## monoclinic Ca₂LaYGa₄Si₃Ge in Cm
DFT-LDA results
remark: doubtful: it includes the strain energy of another functional's geometry
energy of mixing from Ca2LaYGa4Si4 and Ca2LaYGa4Ge4 in the C2/m structure: 1.465 meV/atom

## monoclinic Ca₂LaYGa₄Si₂Ge₂ in C2/m
DFT-LDA results
remark: doubtful: it includes the strain energy of another functional's geometry
energy of mixing from Ca2LaYGa4Si4 and Ca2LaYGa4Ge4 in the C2/m structure: 2.362 meV/atom